Computed values

[r2SCAN] Na6MgF8 [Fm-3m]: electronic band gap at the r2SCAN level without SOC = 7.39 eV
[r2SCAN] tetragonal Y₂Zr₂O₅S₂ [I4/mmm]: energy separation between the two highest valence bands = 0.00 eV
[r2SCAN+rVV10 shifted to the HSE06 gap] orthorhombic CsKLiCl₃ [Cmcm]: static refractive index n(0) = 1.57, high-frequency relative permittivity = 2.46, n at 589 nm = 1.59, long-wavelength Δn = 0.007, birefringence at 589 nm = 0.007, Abbe coefficient = 50
[HSE06] trigonal MnScInF₆ [P312]: calculated minimum direct band gap = 5.14 eV